{"formula": "4H-silicon carbide", "case": "titanium interstitial, 4H polytype, charge 0, spin 1, about Cs symmetry, nucleus: Si with 4 C at 1.80 to 1.98 Å and 1 Ti at 2.20 Å, 2.2 Å from the atom with the most spin", "xc": "PBEsol on HSE06 geometries", "remark": "the ground state is unsure", "net spin on the atom (in its Voronoi cell) [electrons]": 0.033}
{"formula": "amorphous InGaZnO4 (cooled at 270 K/ps)", "case": "Zn atom (bonded to 4 O; 3.23 Å from the defect) at an O vacancy (charge +2; the missing O was bonded to 1 In, 1 Ga and 2 Zn; nearest metals In at 2.4 Å, Zn at 2.4 Å, Ga at 2.6 Å, Zn at 3.0 Å and Zn at 3.2 Å)", "xc": "r²SCAN", "remark": "not checked against measurements; a learned potential made the glass; without the cell's charged background, about 0.2 eV higher per unit of positive charge; with the core hole its sign may differ", "initial-state Zn 1s binding-energy shift (relative to its element's mean in the defect-free film) [eV]": 0.23, "initial-state Zn 1s binding-energy shift (relative to the same atom without the defect) [eV]": 0.34}
{"formula": "Al(111) substrate with a pseudomorphic Os coating", "xc": "rev-vdW-DF2", "remark": "the same calculation in r2SCAN+rVV10 missed its lab check on wetting", "energy per atom to add monolayer 1 from the unstrained bulk metal (negative if it wets) [eV]": 0.83, "energy per atom to add monolayer 2 from the unstrained bulk metal [eV]": 0.32, "energy per atom to add monolayer 3 from the unstrained bulk metal [eV]": -0.12, "change in surface energy from the first monolayer, against the bulk metal [J/m²]": 1.88, "binding energy per atom of the first monolayer against free atoms (positive if bound) [eV]": 7.88, "energy per atom to bury the first monolayer under the substrate's top layer [eV]": -1.16}
{"formula": "CF₂ on a free-standing WSe₂ monolayer", "case": "adsorbed as the whole molecule, 0.66 per square nanometre", "xc": "r²SCAN+rVV10", "remark": "not checked against measurements", "adsorption energy (negative if bound) [eV]": -0.19}
{"formula": "amorphous Si3N4 with 4.3 NH2 and 4.3 NH per nm²", "case": "reaction N-H* + Mo(NtBu)2(NMe2)2 → N-Mo(NtBu)2(NMe2)* + HNMe2 (Mo(NtBu)2(NMe2)2 = bis(tert-butylimido)bis(dimethylamido)molybdenum) at a full inhibitor layer of acetic acid (bound by AcOH + NH2* → C2H3O2* + NH3; 4.3 per nm²), less one molecule per cell,, 1.16 nm² cell", "xc": "HSE06-D3(BJ)//r²SCAN+rVV10", "remark": "not checked against measurements; its edge-sharing tetrahedra may be unusually reactive; one patch of a glass that a learned potential made; the separated products may be too high; the slab has a lower form", "reaction energy (from the separated reactants to the separated products) [eV]": -0.40}
{"formula": "gaseous AlMe(OSiH3)⁻", "case": "anion of: methyl(siloxo)aluminium", "xc": "ωB97M-V//ωB97X-D3(BJ)", "ground-state spin multiplicity": 1}
{"formula": "hydroxylated (101) face of α-cristobalite SiO₂ with 4.9 OH nm⁻² present as single silanols", "case": "gain peak (mostly the antisymmetric deformation of CH3 bonded to In) in the infrared difference spectrum (after less before, reacting groups only, field normal to the surface, 20 cm-1 line width) of the step O-H* + InMe3 → O-InMe2* + CH4, slab model with a cell area of 1.6 nm²", "xc": "r²SCAN+rVV10", "remark": "such values missed their lab check in r2SCAN+rVV10; the product may have lower forms", "harmonic wavenumber [cm-1]": 1444}
{"formula": "the gas-phase ligand exchange RuCl4 + SiH3N(CH3)2 → Ru(N(CH3)2)Cl3 + SiH3Cl", "xc": "transition-state theory with Eckart tunneling on ωB97M-V//ωB97X-D3(BJ) (ωB97X-V for some structures)", "remark": "not checked against measurements; a ground state's spin is unsure; overstated, as the saddle lies below the reactants", "log10 of the rate constant in cm³ molecule⁻¹ s⁻¹ (100 °C, high-pressure limit)": -11.5, "log10 of the rate constant in cm³ molecule⁻¹ s⁻¹ (200 °C, high-pressure limit)": -12.4, "log10 of the rate constant in cm³ molecule⁻¹ s⁻¹ (300 °C, high-pressure limit)": -13.0, "log10 of the rate constant in cm³ molecule⁻¹ s⁻¹ (400 °C, high-pressure limit)": -13.3}
{"formula": "La-doped t-ZrO₂ (P42/nmc) with 6.25% cation substitution, 1.56% charge-compensating and 3.12% uncompensated O vacancies per O site", "case": "fully relaxed, single Zr₃₀La₂O₆₁ SQS", "xc": "DFT-LDA", "remark": "the same calculation in r2SCAN+rVV10 missed its lab check", "mean static permittivity (at fixed strain)": 39.7, "lowest principal static permittivity (at fixed strain)": 23.2, "middle principal static permittivity (at fixed strain)": 42.9, "highest principal static permittivity (at fixed strain)": 53.0}
{"formula": "gaseous GeCl2(NH2)2⁻", "case": "doublet, anion of: diaminodichlorogermane", "xc": "ωB97X-D3(BJ)", "Hirshfeld charge on the Ge atom [e]": 0.24, "Hirshfeld charge on each Cl atom [e]": -0.42, "Hirshfeld charge on each amido ligand [e]": -0.21, "Hirshfeld spin population on the Ge atom": 0.53, "Hirshfeld spin population on each Cl atom": 0.13, "Hirshfeld spin population on each amido ligand": 0.10}
{"formula": "gaseous Ge(O)H2⁺", "case": "doublet, cation of: dihydridooxogermanium", "xc": "ωB97X-D3(BJ)", "remark": "the ion is at best metastable", "zero-point energy [eV]": 0.452}
{"formula": "loss of CO from gas-phase PtCl₂(CO)⁺ to form PtCl₂⁺", "xc": "ωB97M-V//ωB97X-D3(BJ)", "remark": "not checked against measurements", "dissociation energy at 0 K [eV]": 2.17}